When Mg3HgSe4 (P-43m) is calculated with r²SCAN and r²SCAN+rVV10, the electronic contribution to the dielectric constant is 5.33, the ionic dielectric constant is 3.88, the index of refraction (n) is 2.31, the birefringence δ is 0.000, the sub-bandgap reflectance is 0.156 and the electronic polarizability is 30.1 Å³ per formula unit.
When tetragonal Sr2CuTe2F2 (No. 115) is calculated with r2SCAN meta-GGA, the Sr root mean square displacement (1D RMSD) at 0 K is 0.045 angstrom, the Cu root mean square displacement (1D RMSD) at 0 K is 0.050 angstrom, the Te root mean square displacement (1D RMSD) at 0 K is 0.041 angstrom and the F root mean square displacement (1D RMSD) at 0 K is 0.064 angstrom.
We ran r2SCAN meta-GGA on Ti3GaC2 MAX phase and found that its Drude plasma energy is 3.6 eV, its root-mean-square Fermi velocity is 0.47 ×10⁶ m/s, its Allen–Dynes logarithmically averaged phonon energy is 26 meV, its ħω̄_2 is 40 meV, its EPC constant λ × second moment of the phonon energy ⟨ω²⟩ is 380 meV² and its phonon energy at 50% of the integrated e-ph coupling strength λ is 30 meV.
When SrMg2Cu2Ge2 (R-3m) is calculated with r2SCAN meta-GGA, the electron-phonon coupling parameter λep is 0.23, the Σλ_ν/λ for the three lowest phonon branches (ν = 1–3) is 22 %, the critical temperature for superconductivity is 0.00 K, the anisotropic superconducting transition temperature is 0.00 K, the electronic specific heat coefficient γ including electron-phonon enhancement is 4.4 mJ/(K² mol of formula units) and the total DOS at the Fermi level (both spins) is 0.22 per eV per atom.
When free carriers (electrons) in D022 NbAl3 is calculated with HSE06 with spin–orbit coupling, the S at carrier concentration 1e+18 cm⁻³ and T = 600 K is 8 μV/K, the S at carrier concentration 1e+19 cm⁻³ and T = 600 K is 7 μV/K, the S at carrier concentration 1e+20 cm⁻³ and T = 600 K is 5 μV/K and the S at carrier concentration 1e+21 cm⁻³ and T = 600 K is -24 μV/K.
When monoclinic GaC4N2H4Cl3 (No. 15) is calculated with r²SCAN+rVV10, the r.m.s. amplitude of vibration of gallium parallel to the a axis at 298 K is 0.142 angstrom, the rms displacement u_rms of Ga along [010] at T = 298 K is 0.146 angstrom, the 298 K rms displacement ⟨u_c²⟩^(1/2) of gallium atoms is 0.143 angstrom, the r.m.s. amplitude of vibration of carbon parallel to the a axis at 298 K is 0.177 angstrom, the rms displacement u_rms of C along [010] at T = 298 K is 0.177 angstrom and the 298 K rms displacement ⟨u_c²⟩^(1/2) of carbon atoms is 0.162 angstrom.
When orthorhombic YMgScSe4 (No. 74) (at T = 600 K) is calculated with r²SCAN+rVV10, the frequency at 50% cumulative lattice thermal conductivity is 35 cm⁻¹ and the frequency at 90% cumulative lattice thermal conductivity is 99 cm⁻¹.
When Ca2MoO4 (Pbca) (at 600 K) is calculated with r²SCAN+U, the median mean free path Λ of thermal energy carriers is 13 nm, the median velocity of the phonons responsible for heat conduction is 3.3 km/s and the median τ of heat-carrying phonons is 3.4 ps.